Calculated properties

crystal & symmetry & system & method & remark & result \\
\hline
Co$_{2}$TiO$_{4}$ & Imma & - & DFT (r2SCAN) & not the ground state & a-axis lattice constant 5.886 angstrom; length of lattice vector b 5.948 angstrom; unit cell dimension c 8.512 angstrom \\
ScIn2Te4 & C2/m & - & rev-vdW-DF2 & - & V/N 34 Å³/atom \\
Ti2Pd2In & - & (100) film, about 11 Å thick (on the ordered crystal's own axes) & hybrid DFT (HSE06) & doubtful: the cells may be in different spin or electronic states, so their differences needn't come from the stated change & N(E) within ~0.2 eV of E$_{F}$ 0.670 states/eV per atom \\
Ba$_{4}$PdZn$_{3}$ & Pmm2 & indium-for-zinc substitution (site 3 of 3), 1 in 12 & AM05 & - & N(E) within ~0.4 eV of E$_{F}$ 0.750 states/eV per atom \\
Li$_{5}$CuO$_{4}$ & C2/m & cadmium-for-copper substitution, 1 in 7 & hybrid DFT (HSE06) & - & substitution energy E$_{sub}$ 1.0 eV \\
chalcopyrite MgSiP2 & I-42d & Re substituting for Mg, 6.25% Re & r2SCAN+D3(BJ)-ATM & - & total magnetization of the cell 1 μ_B; largest atomic spin magnetic moment 0.370 μ_B \\
(110) Y$_{3}$Zn$_{2}$Ga surface & P4/mmm & 5.0 Å film & DFT-PBEsol & - & surface energy σ 1.2 J/m^2 \\
W$_{2}$CoNi & C2/m & - & MACE-MPA-0 (machine-learned potential) & without LO-TO splitting & highest-frequency Γ mode without LO–TO splitting 190 cm^-1 \\
Ba$_{2}$SrZn$_{2}$Ga$_{2}$ & R-3m & neutral vacancy on the strontium sublattice, 28-atom cell & DFT (r2SCAN) & - & N(E) within ~0.4 eV of E$_{F}$ 0.808 states/eV per atom \\
PtNi$_{3}$O$_{6}$ & R3 & gold-for-nickel substitution (site 3 of 3), 1 in 12 & DFT-PBEsol & - & total magnetization of the cell 1 μ_B; largest atomic spin magnetic moment 1.285 μ_B \\
In$_{4}$Al$_{3}$P$_{7}$ & R3m & carbon-for-phosphorus substitution (site 4 of 7), 1 in 21 & DFT (r2SCAN) & - & a-axis lattice constant 4.007 angstrom; unit cell dimension c 69.26 angstrom; mean dopant–neighbour distance over the 4 closest atoms 2.196 angstrom; change in average atomic volume -2.211 % \\
zinc-blende BePo & F-43m & - & TASK & - & calculated lowest direct band-gap energy E$_{dir}$ 3.106 eV \\
RbZnP & P-6m2 & - & PBEsol+U & - & calculated widest gap in the density of states around E$_{F}$ 0.700 eV; calculated ε(lowest unoccupied) − ε(highest occupied) 0.700 eV \\
AcRhH$_{6}$ & R-3m & cobalt-for-rhodium substitution, 1 in 4 & r2SCAN+rVV10 & - & substitution energy E$_{sub}$ 0.6 eV \\
K$_{2}$NaInBr$_{4}$ & P2/m & lead-for-indium substitution, 1 in 4 & DD-r2SCANH & doubtful & calculated widest gap in the density of states around E$_{F}$ 2.853 eV \\
Hf$_{2}$AlN & R-3m & - & DFT (r2SCAN) & - & N(E) within ~0.4 eV of E$_{F}$ 0.330 states/eV per atom \\
Li$_{2}$FeSiO$_{4}$ & Pmn2$_{1}$ & antimony-for-iron substitution, 1 in 4 & DFT (r2SCAN) & - & substitution energy E$_{sub}$ 3.4 eV \\
thortveitite-type Sc$_{2}$Ge$_{2}$O$_{7}$ & - & lithium-for-germanium substitution, 1 in 6 & HISS & doubtful & calculated widest gap in the density of states around E$_{F}$ 3.790 eV \\
(110) Ba$_{2}$Al surface & C2/m & 8.8 Å film & DFT-PBEsol & doubtful: a label or description may not fit the structure that was computed & WF 2.3 eV \\
ScFeAl$_{5}$ & P4/mmm & molybdenum-for-iron substitution, 1 in 4 & SCAN & - & N(E) within ~0.4 eV of E$_{F}$ 0.450 states/eV per atom \\
ordered Hf$_{0.25}$Zr$_{0.75}$S$_{2}$ & Cm & - & rev-vdW-DF2 & - & ΔH$_{f}$ -1.7 eV atom⁻¹ \\
Mg$_{2}$ScZn & I4/mmm & - & DFT-PBEsol & - & lowest q = 0 optical phonon frequency ν$_{opt}$ (minus sign if imaginary) 95.12 cm^-1 \\
Cr$_{2}$Rh$_{3}$ & I4/mmm & neutral oxygen in an interstitial position, 25-atom cell & DFT (r2SCAN) & - & maximum host-atom displacement 0.270 angstrom \\
La3GaO & P4/mmm & - & DFT-PBEsol & - & single-crystal elastic constant C33 56.99 GPa; single-crystal elastic constant C44 43.86 GPa; VRH Poisson's ratio 0.337; longitudinal sound speed in the polycrystalline material 3.499 km/s; transverse sound velocity v$_{t}$ of the polycrystalline aggregate 1.736 km/s; elastic Debye temperature θ$_{D}$ 203.5 K \\
Zr$_{6}$Ti$_{12}$O & R-3m & - & hybrid DFT (HSE06) & - & N(E) within ~0.4 eV of E$_{F}$ 0.695 states/eV per atom \\
Ga$_{2}$Se$_{2}$Te & I4$_{1}$md & bromine-for-selenium substitution, 1 in 16 & DFT-PBEsol & doubtful & substitution energy E$_{sub}$ 0.9 eV \\
Ba$_{2}$AgSbO$_{6}$ & I4/m & - & DFT-PBEsol & - & polycrystalline shear modulus in the Voigt-Reuss-Hill approximation 38.57 GPa; modulus of elasticity (Hill average) 103.7 GPa; single-crystal elastic constant C11 206.6 GPa; single-crystal elastic constant C12 88.48 GPa; single-crystal elastic constant C13 81.98 GPa; single-crystal elastic constant C33 120.8 GPa \\
NpTe & Fm-3m & (110) surface, 10.8 Å film & PET-OMat-S (machine-learned potential) & - & surface energy σ 0.7 J/m^2 \\
CaLaPt$_{4}$In$_{2}$ & P-6m2 & - & DFT (r2SCAN) & - & N(E) within ~0.4 eV of E$_{F}$ 0.406 states/eV per atom \\
Mn2FeSn & F-43m & (110) surface, 8.4 Å film & DFT-PBEsol & - & surface energy σ 2.1 J/m^2 \\
ordered MgIn$_{0.5}$Al$_{1.5}$O$_{4}$ & C2/m & neutral vacancy on the magnesium sublattice, 28-atom cell & hybrid DFT (HSE06) & - & calculated widest gap in the density of states around E$_{F}$ 2.787 eV; calculated ε(lowest unoccupied) − ε(highest occupied) 1.501 eV; total magnetization of the cell 2 μ_B; largest atomic spin magnetic moment 0.486 μ_B \\
Nb3W4Mo4 & C2/m & - & hybrid DFT (HSE06) & - & calculated E$_{gap}$ 0.0 eV \\